Computed values

| formula | space group | case | functional | remark | result | observed |
|---|---|---|---|---|---|---|
| orthorhombic ordered Sn₀.₂₅Si₀.₇₅ (100) | Pmma | 4.0 Å slab, dangling bonds saturated with H | RPBE | doubtful: it includes the strain energy of another functional's geometry | surface energy relative to the bulk and H2 molecules 0.123 J/m² | - |
| tetragonal InGa₂Sb₃ (100) | I4̄m2 | 6.6 Å thin film | PBEsol+D3(BJ) | - | ionization potential 4.50 eV | - |
| tetragonal ThGa₂ | I4₁/amd | +1.6% biaxial strain in the (001) plane | DFT-PBEsol | - | lattice constant a 4.278 Å; lattice constant c 14.44 Å | unstrained ThGa2 (α-Si2Th type, I41/amd): a = 4.247, c = 14.701 Å |
| monoclinic SnGeSi₄ | P2₁ | neutral vacancy on the Sn sublattice, vs. pure elements, 24 atoms/cell | DFT-PBE | doubtful: it includes the strain energy of another functional's geometry | formation energy 2.96 eV | - |
| trigonal Mg₂Pb₃SnS₆ | P3m1 | - | DFT-PBE | - | theoretical gap between filled and empty levels 0.122 eV | - |
| cubic LiCu₃ | Pm3̄m | - | DFT-PBEsol | - | volume 11.4 Å³/atom | - |
| trigonal SnGe₄C | P3m1 | - | DFT-PBE | - | density of states within about 0.2 eV of the Fermi level 0.173 states/eV per atom; shear modulus (Hill average) 33.37 GPa; Young's modulus (Hill average) 84.98 GPa; elastic constant C11 96.89 GPa; elastic constant C12 43.04 GPa; elastic constant C13 35.52 GPa | - |
| NbWS4 | Cm | sheet, 1 layer | DFT-PBE | - | work function 5.94 eV | - |
| tetragonal CaPd₂Ge₂ (100) | I4/mmm | 8.7 Å thin film | DFT (LDA) | - | work function 4.34 eV | - |
| orthorhombic HfTiGe₂Si₂ (110) | F222 | 10.9 Å thin film | DFT-PBE | - | density of states within about 0.2 eV of the Fermi level 0.501 states/eV per atom | - |
| pyrite-type IrTe₂ (001) | - | 9.8 Å thin film | vdW-DF-cx | - | density of states within about 0.2 eV of the Fermi level 0.532 states/eV per atom | - |
| monoclinic Ag₂CuSn (010) | P2₁/m | 9.1 Å thin film | DFT-PBE | doubtful: it includes the strain energy of another functional's geometry | surface energy 0.62 J/m2 | - |
| tetragonal CaNiZnP₂ | I4̄m2 | neutral vacancy on the P sublattice, periodic cell with 25 atoms | DFT-r2SCAN | - | density of states within about 0.4 eV of the Fermi level 0.432 states/eV per atom | - |
| tetragonal Th₄O₄SeS₃ | I4mm | - | SevenNet-0 (machine-learned potential) | - | formation energy -3.03 eV/atom | - |
| monoclinic CdSn₅S₆ | Pm | neutral antisite Cd on the Sn sublattice (site 3 of 5), periodic cell with 24 atoms | r²SCAN+rVV10 | - | mean outward shift of the defect site's first shell of neighbours 0.055 Å; largest shift of a host atom 0.287 Å | - |
| γ-MoC (112̄0) | P6̄m2 | 8.8 Å thin film | DFT-PBE | - | work function 4.25 eV | MoC (phase not stated): work function = 3.8 eV |